DFT results

pristine Mo(110), surface Mo atom (bonded to 10 Mo, and to O of the adsorbate; level with the adsorbate-free surface's top heavy atom; one of 2 alike) beside reacted SOCl2 (split into S (on Mo), O (on Mo) and 2 × Cl (on Mo)), surface concentration Γ = 0.89 nm⁻²; r2SCAN+rVV10 (remark: other products may be lower); shortest bond length Mo-Mo: 2.63 Å; longest bond length Mo-Mo: 3.16 Å; bond length Mo-O (to the adsorbate): 2.01 Å